At the ωB97M-V//ωB97X-D3(BJ) level, the gas-phase bond fission of WCl5(NH2) yielding WCl4(NH2) + Cl (remark: not checked against measurements) shows a D_0 of 1.70 eV.
At the DD-RSH-CAM level, Mo on the Al site in YAG (yttrium aluminium garnet) (No. 230) (on the 16a site with 6 O neighbours at a mean 1.92 Å) (remark: this charge state isn't settled) shows a r_min(Mo–O), charge state q = +3 of 1.88 Å, a displacement of Mo from the lattice site in charge state +3 of 0.00 Å, a r_min(Mo–O), charge state q = +2 of 1.93 Å, a displacement of Mo from the lattice site in charge state +2 of 0.00 Å, a r_min(Mo–O), charge state q = +1 of 1.99 Å and a displacement of Mo from the lattice site in charge state +1 of 0.00 Å.
According to scalar-relativistic LDA, a neutral Rh atom interacting with a neutral La atom in vacuum (lowest electronic state found, head-on collision, by centre-of-mass energy) (remark: not checked against measurements) has a distance of closest approach at 1000 eV of 0.716 Å and a distance of closest approach at 3000 eV of 0.520 Å.
At the rev-vdW-DF2 level, SiCl3CH2CHCH2 adsorbed on Si-terminated PtSi(011) (axes b < a < c) (remark: this method missed its lab check) shows an E_ad (negative = bound) of -1.79 eV and a formation energy relative to CH4(g), SiH4(g), HCl(g) and H2(g) of -1.36 eV.
According to HSE06 on r2SCAN geometries, an O atom (bonded to 1 In, 1 Ga and 2 Zn at 1.88 to 2.41 Å) in amorphous indium gallium zinc oxide with an atomic ratio of In:Ga:Zn = 4:2:3 (defect-free, quenched sample 2) (remark: such values missed their lab check; a learned potential made the glass) has an electric quadrupole coupling constant C_Q of the O-17 nucleus of 2.64 MHz.
According to rev-vdW-DF2, the band of the O-H stretch of weakly hydrogen-bonded OH bonded to Ga (6 modes per cell) on GaN(10-10) slab with a single H adsorbed on every top-layer N and a single OH on every top-layer Ga (1.0 nm² cell) has an ω_harm (intensity-weighted mean) of 3576 cm^-1.
At the ωB97X-D3(BJ) level, the gas-phase oxidative addition Ru(cymene) + SiH2Cl2 → RuH(SiHCl2)(cymene) (cymene: p-cymene) shows a bond distance d(Si–H) (reactant 2, reacting bond) of 1.47 Å, a Mayer bond order of the reacting Si-H bond in the second reactant of 0.94 and a silicon partial charge in reactant 2 (Hirshfeld scheme) of 0.35 e.
According to RPBE ΔSCF on r2SCAN+rVV10 geometries, a Cl atom (in Cl2Mo; bonded to Mo, and to Cu of the surface; one of 2 alike) of the adsorbed product of the step MoCl3* → MoCl2* + Cl* (earlier: MoCl5 dissociates at its bond to Cl, then the fragment gives Cl to the face) on Cu(111) (clean surface) (coverage 1.14 per nm²) (remark: its lab check passed, but had no case like this; the product may have lower forms) has a binding energy of the Cl 2p3/2 photoemission line (zero at the Fermi level, calibrated using one measured line) of 198.37 eV.
At the PBE0-D3(BJ)/SMD//B3LYP-D4 with no outer waters level, the aqueous half-reaction [VOF4(OH)]²⁻ + H⁺ + e⁻ ⇌ [VOF4]²⁻ + H2O (remark: the same calculation in ωB97M-V/SMD missed its lab check; the method's mean absolute error on like measurements is 0.38 V) shows an E° vs SHE of 1.41 V.
According to DD-r2SCAN, F on the O site in ordered Hf0.5Zr0.5O2 (No. 7) (an ordered alloy, in its lowest form at each charge) (remark: not checked against measurements) has a min eig(P_ij), elastic dipole tensor, q = +1, E_F − E_VBM = 0 (positive for expansion) of -3.2 eV, an intermediate principal double-force moment of the defect (elastic dipole, positive = expansive), charge +1, Fermi level at the top of the valence band of 1.2 eV and a largest principal elastic dipole component, q = +1, Fermi level referenced to and set at the VBM (positive sign for lattice dilation) of 3.3 eV.
At the HSE06 on r2SCAN geometries level, an O atom (of a hydroxyl; neighbours Ga at 1.92 Å (which has 4 O), Ga at 1.99 Å (5 O); H at 0.981 Å; 0.98 Å from the defect) at interstitial H (charge +1; as a hydroxyl; nearest metals Ga at 2.4 Å, Ga at 2.4 Å, Ga at 2.7 Å, Ga at 2.8 Å and Ga at 3.2 Å) in amorphous indium gallium zinc oxide with an atomic ratio of In:Ga:Zn = 1:2:1 (remark: such values missed their lab check; a learned potential made the glass; includes a lasting rearrangement of the glass; the sign means little, as η is near 1) shows an electric quadrupole coupling constant C_Q of the O-17 nucleus of 6.22 MHz and a quadrupolar asymmetry of 0.87.
According to PBEsol on HSE06 geometries, H in an interstitial position neighboring a Si vacancy in zinc-blende Si0.5Ge0.5 (an ordered alloy, charge -1, spin 1, about C3v symmetry, nucleus: Ge with 4 Si at 2.40 to 2.42 Å, 4.09 Å from the atom with the most spin, mean of 6 alike) (remark: the isotropic part lacks core polarization) has an isotropic ⁷³Ge hyperfine constant of -3.58 MHz and an anisotropic ⁷³Ge hyperfine coupling constant b (A∥ = a + 2b) of -0.83 MHz.